Computed values

| compound | space group | case | functional | average volume per atom [Å3/atom] |
|---|---|---|---|---|
| monoclinic lead cadmium zinc selenide Pb2CdZnSe4 | Pm, no. 6 | under 1 GPa | DFT-HSE06 | 30.9 |